With PBE, we obtain for orthorhombic ZrTeO₄F₂ in Pmmm a density of states within about 0.2 eV of the Fermi energy of 0.207 states/eV per atom.
Calculations on La2MoN2O2 in P-6m2 (at 20 GPa) with revPBE (remark: doubtful) yield a density of states within about 0.2 eV of the Fermi energy of 0.262 states/eV per atom, a DOS spin polarization near E_F of -36.07 % and a largest atomic spin magnetic moment of 0.875 Bohr magnetons.
With PBEsol, we obtain for alpha-Ti in P63/mmc (-0.5% biaxial strain in the (0001) plane) a density of states within about 0.2 eV of the Fermi energy of 1.055 states/eV per atom, an average v_F of 2.774 10⁵ m/s, an elastic strain energy of 1.132 meV/atom and a mean biaxial stress (tension positive) of -1.044 GPa.
With rev-vdW-DF2, we obtain for monoclinic Pt₂Pd₂GeSi₃ in Pm (-1.6% isotropic strain within the (001) plane) a density of states within about 0.2 eV of the Fermi energy of 0.291 states/eV per atom.
Calculations on TaNb3N4 in C2/m (at 10 GPa) with PBEsol yield a density of states within about 0.2 eV of the Fermi energy of 0.411 states/eV per atom.
With MS2, we obtain for trigonal TiWTaC₃ in P3m1 a density of states within about 0.2 eV of the Fermi energy of 0.350 states/eV per atom.
Calculations on a sheet of TaNb2Te6 with PBEsol yield a density of states within about 0.2 eV of the Fermi energy of 0.674 states/eV per atom.
With PBEsol, we obtain for orthorhombic HfNiSi₂ in Pmma (fixed HfPtSi₂ cell) a density of states within about 0.2 eV of the Fermi energy of 0.454 states/eV per atom.
Calculations on cubic Rb₂OsBr₆ in Fm3̄m with r2SCAN yield a density of states within about 0.2 eV of the Fermi energy of 0.608 states/eV per atom, a DOS spin polarization near E_F of -100 % and a largest atomic spin magnetic moment of 1.256 Bohr magnetons.
Calculations on PdAuSn6Bi2 in P2 (-1.2% biaxial strain in the (100) plane) with rev-vdW-DF2 (remark: doubtful) yield a density of states within about 0.2 eV of the Fermi energy of 0.386 states/eV per atom.
Calculations on hexagonal ZrCo₃B₂ in P6/mmm (+2% strain applied along the [112̄0] axis) with PBE yield a density of states within about 0.2 eV of the Fermi energy of 0.558 states/eV per atom and a σ_uniaxial (tensile > 0) of 5.567 GPa.
With PBE, we obtain for B20 MnSi in P2₁3 a density of states within about 0.2 eV of the Fermi energy of 0.533 states/eV per atom, a DOS spin polarization near E_F of -63.15 % and a largest atomic spin magnetic moment of 1.096 Bohr magnetons. When it is measured, the ordered moment is 0.4 μB (B20, for Mn, approximate, low-temperature helical phase).
With LDA, we obtain for monoclinic Ta₂WMo₂ in C2/m (+1% isotropic strain within the (001) plane) a density of states within about 0.2 eV of the Fermi energy of 0.490 states/eV per atom.
Calculations on a sheet of MoReS2Se2 with PBEsol+SOC yield a density of states within about 0.2 eV of the Fermi energy of 0.472 states/eV per atom.
With LDA, we obtain for cubic In₂Cu in Fm3̄m a density of states within about 0.2 eV of the Fermi energy of 0.322 states/eV per atom and an average v_F of 12.93 10⁵ m/s.
With r2SCAN, we obtain for HfPtGe2 in Pmn21 (+1% biaxial strain in the (001) plane) a density of states within about 0.2 eV of the Fermi energy of 0.350 states/eV per atom, an elastic strain energy of 1.955 meV/atom and a mean biaxial stress (tension positive) of 1.827 GPa.
Calculations on hexagonal TiCoGe in P6̄2m with PBE yield a density of states within about 0.2 eV of the Fermi energy of 0.805 states/eV per atom and a largest atomic spin magnetic moment of 0.001 Bohr magnetons.
With PBEsol, we obtain for tetragonal FeCo₂Ni in P4/mmm a density of states within about 0.2 eV of the Fermi energy of 0.912 states/eV per atom, an average v_F of 3.028 10⁵ m/s, a DOS spin polarization near E_F of -58.39 % and a largest atomic spin magnetic moment of 2.583 Bohr magnetons.
With LAK, we obtain for IrWO5 in I4mm a density of states within about 0.2 eV of the Fermi energy of 0.354 states/eV per atom.
With LDA, we obtain for Cu3Au-type MnZn₃ (fixed TiZn₃ cell) a density of states within about 0.2 eV of the Fermi energy of 0.620 states/eV per atom, an average v_F of 4.770 10⁵ m/s, a DOS spin polarization near E_F of -30.72 % and a largest atomic spin magnetic moment of 2.848 Bohr magnetons. In the lab, unstrained MnZn3 (α) shows an ordered moment of 2.5 μB (for Mn, neutron diffraction).
With PBEsol, we obtain for tetragonal Th₂AsPTe₂ in P4̄m2 a density of states within about 0.2 eV of the Fermi energy of 0.271 states/eV per atom.
With vdW-DF-cx, we obtain for TiZr2NbSi4 in Pmm2 a density of states within about 0.2 eV of the Fermi energy of 0.531 states/eV per atom.
With revPBE, we obtain for hexagonal Pt₂Si₃ in P6₃/mmc (-1.5% isotropic strain within the (0001) plane) a density of states within about 0.2 eV of the Fermi energy of 0.306 states/eV per atom, an elastic strain energy of 7.282 meV/atom and a mean biaxial stress (tension positive) of -4.769 GPa.
With r2SCAN, we obtain for tetragonal Ti₂TaRu₃ in P4/mmm (remark: doubtful) a density of states within about 0.2 eV of the Fermi energy of 0.438 states/eV per atom.
Calculations on orthorhombic MnFe₂Pt in Pmm2 with r2SCAN yield a density of states within about 0.2 eV of the Fermi energy of 0.633 states/eV per atom, a DOS spin polarization near E_F of -53.73 % and a largest atomic spin magnetic moment of 3.725 Bohr magnetons.
With rev-vdW-DF2, we obtain for TiNbMo2 in Imm2 (+0.8% biaxial strain in the (001) plane) a density of states within about 0.2 eV of the Fermi energy of 0.893 states/eV per atom, an elastic strain energy of 1.944 meV/atom and a mean biaxial stress (tension positive) of 2.155 GPa.
With PBE+rVV10L, we obtain for tetragonal V₂N in I4₁/amd (fixed Mo₂N cell) a density of states within about 0.2 eV of the Fermi energy of 1.053 states/eV per atom.
With PBE+D3, we obtain for orthorhombic Cu₃AsP₂Cl₂ in Fmm2 a density of states within about 0.2 eV of the Fermi energy of 0.472 states/eV per atom.
With vdW-DF-cx, we obtain for HfZrCu6B in P4mm a density of states within about 0.2 eV of the Fermi energy of 0.784 states/eV per atom.
With PBE, we obtain for an atomically thin sheet of NbSnTe₄ a density of states within about 0.2 eV of the Fermi energy of 0.301 states/eV per atom.
Calculations on cubic PdCoNi₂ in F4̄3m with PBEsol yield a density of states within about 0.2 eV of the Fermi energy of 1.393 states/eV per atom, an average v_F of 2.118 10⁵ m/s, a DOS spin polarization near E_F of -77.10 % and a largest atomic spin magnetic moment of 2.018 Bohr magnetons.
With r2SCAN, we obtain for tetragonal CoNiSi₄ in P4/mmm (-1% strain applied along the [001] axis) a density of states within about 0.2 eV of the Fermi energy of 0.175 states/eV per atom.